DFT results

## orthorhombic perovskite lead zirconium oxide (Pbam, no. 55), Pd(i) defect
r²SCAN results
remark: this charge state isn't settled
shortest Pd–O bond length, q = +4: 2.03 Å
shortest Pd–O bond length, q = +2: 2.03 Å
shortest Pd–O bond length, q = 0: 2.10 Å
shortest Pd–O bond length, q = -2: 2.33 Å
shortest Pd–O bond length, q = -4: 2.32 Å

## dissociation of H from adsorbed AlH2(N(CH3)3), leaving AlH(N(CH3)3)* with H* also adsorbed, at Ni(111)
harmonic transition-state theory on rev-vdW-DF2 results
remark: this method missed its lab check on barriers
log₁₀ of the forward rate constant kf (s⁻¹) at 200 °C: 13.0
log₁₀ of the forward rate constant kf (s⁻¹) at 300 °C: 13.1
log₁₀ of the forward rate constant kf (s⁻¹) at 400 °C: 13.1
log10 of the reverse rate coefficient in s⁻¹ per surface site at 300 °C, for unit coverages of the reacting species: 11.2